Simulation summary

formula; case; theory; remark; ¹⁷O quadrupole coupling constant (C_Q) [MHz]; quadrupole asymmetry parameter η
non-crystalline InGaZnO₄; "O atom (bonded to 2 In and 1 Ga; 3.66 Å from the defect) at an O vacancy (charge +2; the missing O was bonded to 1 In, 1 Ga and 1 Zn; nearest metals In at 1.7 Å, Zn at 2.1 Å, Zn at 3.0 Å, Ga at 3.1 Å and Ga at 3.4 Å)"; DFT-r2SCAN; "such values missed their lab check; a learned potential made the glass; includes a lasting rearrangement of the glass"; 5.45; 0.85